Q: What does GFN1-xTB (tight binding) give for In2Al2BP5 [Cm, no. 8] (biaxially strained by -1.2% in the (010) plane)?
A: The E_strain is 2.590 meV/atom and the average of the two in-plane principal stresses (tension taken as positive) is -1.649 GPa.

Q: What does EAM (force field) give for TaWMo2Co12 [P-6m2, no. 187] (biaxially strained by +1% in the (0001) plane)?
A: The E_strain is 2.579 meV/atom and the average of the two in-plane principal stresses (tension taken as positive) is 3.314 GPa.

Q: What does DFT-HSE06 give for Ba2Pd6GaAs [R-3m] (-1.5% uniaxial strain along [0001], other dimensions held)?
A: The E_strain is 1.657 meV/atom and the tension-positive uniaxial stress is -1.595 GPa.

Task: estimate the PET-OMAD-S (machine-learned potential) result for PbSi6CGe6 [Cm, no. 8] (biaxially strained by +0.5% in the (001) plane).
Answer: E_strain 0.467 meV/atom and average of the two in-plane principal stresses (tension taken as positive) 0.741 GPa

Q: What does DFT-HSE06 give for VAu2 [Cmcm, no. 63] ((010)-plane biaxial strain: +3.6%, cell clamped out of plane) (remark: doubtful)?
A: The E_strain is 33.97 meV/atom and the average of the two in-plane principal stresses (tension taken as positive) is 8.031 GPa.

Task: estimate the r2SCAN+D3(BJ)-ATM result for BaSr3Pt4Te4 [C2/m, no. 12] (ε = +1% along [010], all other strain components zero).
Answer: E_strain 1.138 meV/atom and tension-positive uniaxial stress 1.375 GPa

Q: What does DFT-PBEsol give for Cs3Cl2Br [P-6m2, no. 187] (+1.6% strain applied along the [0001] axis)?
A: The E_strain is 0.672 meV/atom and the tension-positive uniaxial stress is 0.340 GPa.

Task: estimate the DFT-PBEsol result for Pd6Cu2B [Fm-3m, no. 225] (biaxially strained by +3% in the (001) plane) (remark: doubtful).
Answer: E_strain 8.539 meV/atom

Q: What does MACE-MPA-0 (machine-learned potential) give for Mo4AlRuN2 [P-6m2] (-0.5% uniaxial strain along [11-20])?
A: The E_strain is 0.245 meV/atom and the tension-positive uniaxial stress is -1.246 GPa.

Task: estimate the MACE-MPA-0 (machine-learned potential) result for PbHfSiO5 [C2/c, no. 15] (biaxially strained by +0.75% in the (100) plane).
Answer: E_strain 1.407 meV/atom and average of the two in-plane principal stresses (tension taken as positive) 2.102 GPa

Q: What does CHGNet 0.3.0 (machine-learned potential) give for scandium phosphide (ScP) [P-6m2, no. 187] (-1.5% strain applied along the [11-20] axis)?
A: The E_strain is 1.245 meV/atom and the tension-positive uniaxial stress is -1.316 GPa.

Q: What does rigid-ion Morse (force field) give for SnGeO4 [Cmmm, no. 65] (biaxially strained by +2.4% in the (100) plane)?
A: The E_strain is 16.98 meV/atom and the average of the two in-plane principal stresses (tension taken as positive) is 10.21 GPa.